DFT results

Formula; Space group; Case; Functional; Remark; Result
InGa2TeSe2; P1; -; LDA; -; "theoretical widest gap near the Fermi level 0.342 eV; theoretical gap between filled and empty levels 0.342 eV"
Cs2InCrBr6; Fm-3m, cubic; neutral Br vacancy (V_Br), calculated in a cell of 30 atoms; HSE06; not the ground state; "theoretical widest gap near the Fermi level 1.603 eV; theoretical gap between filled and empty levels 1.603 eV; net spin moment of the cell 10 μB; largest spin moment on one atom 3.695 μB"
CsGdTe4; P4/nbm; (100) surface, 6.8 Å film; PBEsol; -; net magnetic moment 1.17 μB/atom
CaMgYZn; -; (110) film, about 10 Å thick, with Sc for the outermost Ca; HSE06; -; theoretical band gap 0.00 eV
CaMg2P2O8; P-3; (10-11) surface, 7.7 Å film; BEEF-vdW; -; ionization energy 6.84 eV
ordered TaW2.5Mo0.5N4; P1, triclinic; -; HSE06; -; density of states within about 0.4 eV of the Fermi level 0.369 states/eV per atom
La2CoMnO6; P21/c; (010) surface, 5.4 Å film; HSE06; -; surface energy 1.12 J/m2
AuGa5Te8; C2; I substituting for Te (site 2 of 4), 1 in 16; r2SCAN; -; "lattice constant a 8.765 Å; lattice constant b 11.82 Å; lattice constant c 8.630 Å; mean distance from the doped site to its 3 nearest neighbours 2.944 Å; change in volume per atom 2.205 %"
InGa3AsBiSb2; Fmm2, orthorhombic; -; PET-OMAD-S (machine-learned potential); -; "shear modulus (Hill average) 22.28 GPa; Young's modulus (Hill average) 57.72 GPa; highest zone-centre vibration of the computed cell 222.8 cm⁻¹; energy of mixing from InGa3AsSb3 and InGa3AsBi3 in the Pmm2 structure 3.914 meV/atom; Poisson's ratio (Hill average) 0.295; longitudinal speed of sound in a polycrystal 3.555 km/s"
layered perovskite Sr2RuO4 (100); I4/mmm, tetragonal; d_slab = 3.8 Å; PBEsol+DMFT; -; theoretical band gap 0.00 eV
Zr3PdCu2Al3; P31m, trigonal; neutral Zr on the Al site (Zr_Al), 27-site supercell, all Δμ = 0 relative to the elemental phases; rVV10; doubtful: it includes the strain energy of another functional's geometry; formation energy 2.24 eV
NaCoF3 (110); Cmcm, orthorhombic; d_slab = 5.7 Å; r2SCAN; -; largest spin moment on one atom 2.617 μB
GdLa2O3; P-3m1; (10-10) surface, 12.2 Å film; HSEsol; -; net magnetic moment 1.21 μB/atom
Cd4Zn3S7; Imm2, orthorhombic; Sb at the S position (Sb_S) (site 4 of 7), 1 of 14 replaced; HSE06; -; "theoretical widest gap near the Fermi level 1.120 eV; theoretical gap between filled and empty levels 0.000 eV"
Ba2MgGa2As4; C2/m, monoclinic; -; WC; -; density of states within about 0.4 eV of the Fermi level 0.147 states/eV per atom
Nb3Mo2Ru; -; (010) film, about 14 Å thick ({110} on the underlying cubic axes), with Ag for the outermost Ru; r2SCAN; -; work function 4.46 eV
In5GaTeSe5; Cm, monoclinic; freestanding sheet, 1L; HISS; -; mean electron effective mass 0.19 m_e
MgLa2Rh4Si3; P-4m2, tetragonal; -; r2SCAN; -; "lattice constant a 4.171 Å; lattice constant c 10.36 Å"
Sr2Pt4Si3; I-4m2; -; HSEsol; -; theoretical band gap 0.00 eV
ordered Mg0.5Cd0.5Zn2P2; C2/m, monoclinic; -; r2SCAN; -; "mean distance from Mg to its 6 nearest neighbours 2.793 Å; mean distance from Cd to its 6 nearest neighbours 2.814 Å"
In4Ga2P3As3; P-4m2; neutral In-on-Ga antisite, 24-atom cell; LDA; -; theoretical gap between filled and empty levels 0.183 eV
Fe2CoAuN; P4/mmm, tetragonal; -; PBEsol+DMFT; -; "largest lasting moment of a d shell in the paramagnet 2.074 μB; largest instantaneous moment of a d shell 2.494 μB"
Nb14VPt; P4/mmm, tetragonal; neutral Nb vacancy (Vac_Nb) (site 3 of 5), 32-site supercell, all Δμ = 0 relative to the elemental phases; r2SCAN; -; formation energy 2.00 eV
CrB4; Immm, orthorhombic; O at the B position (O_B), 1 of 24 replaced; r2SCAN; -; density of states within about 0.4 eV of the Fermi level 0.207 states/eV per atom